formula; symmetry; system; functional; remark; ionization potential [eV]; measured
TiO2(B); C2/m, no. 12; (100) face, 17.3 Å slab; PBEsol; -; 7.53; TiO2 (anatase, I41/amd): ionisation energy = 7.3 eV (valence band maximum relative to vacuum)
alpha-TiCl3; R-3; sheet, 2 layers; HSE06; doubtful: this k-mesh is coarse for a metal; 6.88; -